Computed values

NaCl(100) on a Nd$_{2}$O$_{2}$Se(01$\bar{1}$1) substrate, fit 2
functional: r2SCAN+rVV10 with HSE06 band edges
remark: 4f levels left out
valence band offset ΔE$_{v}$ (positive if lower in Nd$_{2}$O$_{2}$Se): -2.66 eV
conduction band offset ΔE$_{c}$ (positive if lower in Nd$_{2}$O$_{2}$Se): 1.05 eV

KCl(100) on a ZnSnSb$_{2}$(100) substrate
functional: r2SCAN+rVV10 with HSE06 band edges
valence band offset ΔE$_{v}$ (positive if lower in ZnSnSb$_{2}$): -2.85 eV
conduction band offset ΔE$_{c}$ (positive if lower in ZnSnSb$_{2}$): 3.38 eV

RbHoO$_{2}$(10$\bar{1}$4) on a LaNbO$_{4}$(22$\bar{1}$) substrate
functional: r2SCAN+rVV10 with HSE06 band edges
remark: 4f levels left out
valence band offset ΔE$_{v}$ (positive if lower in LaNbO$_{4}$): 0.370 eV
conduction band offset ΔE$_{c}$ (positive if lower in LaNbO$_{4}$): 0.173 eV

Fm-3m CaSe(100) on P-62m CaAgP(10-10)
functional: r2SCAN+rVV10 with HSE06 band edges
valence band offset ΔE$_{v}$ (positive if lower in CaAgP): -2.23 eV
conduction band offset ΔE$_{c}$ (positive if lower in CaAgP): 0.479 eV

CsCl(110) on a MgB$_{7}$(010) substrate
functional: r2SCAN+rVV10 with HSE06 band edges
valence band offset ΔE$_{v}$ (positive if lower in MgB$_{7}$): -2.91 eV
conduction band offset ΔE$_{c}$ (positive if lower in MgB$_{7}$): 1.52 eV

NaCl(110) on an InGaP$_{2}$(112) [zincblende (110)] substrate, fit 3
functional: r2SCAN+rVV10 with HSE06 band edges
valence band offset ΔE$_{v}$ (positive if lower in InGaP$_{2}$): -3.56 eV
conduction band offset ΔE$_{c}$ (positive if lower in InGaP$_{2}$): 1.35 eV

ZnF$_{2}$(101) on a MnF$_{2}$(101) substrate
functional: r2SCAN+rVV10 with HSE06 band edges
valence band offset ΔE$_{v}$ (positive if lower in MnF$_{2}$): -2.29 eV
conduction band offset ΔE$_{c}$ (positive if lower in MnF$_{2}$): -0.956 eV

MgB$_{9}$N(0001) on an InPS$_{4}$(100) substrate
functional: r2SCAN+rVV10 with HSE06 band edges
valence band offset ΔE$_{v}$ (positive if lower in InPS$_{4}$): 1.19 eV
conduction band offset ΔE$_{c}$ (positive if lower in InPS$_{4}$): 0.0742 eV